Compound	Symmetry	System	Functional	Intrinsic resistivity at 300 K [μΩ·cm]	experimental value
hcp Li	P63/mmc, No. 194	-	GGA-PBEsol	10.0	Li (bcc, Im-3m): resistivity 9.35 μΩ cm (295 K)
PtCuAl3	P3m1, No. 156	lattice fixed to that of NiCuAl3	GGA-PBEsol	6.8	-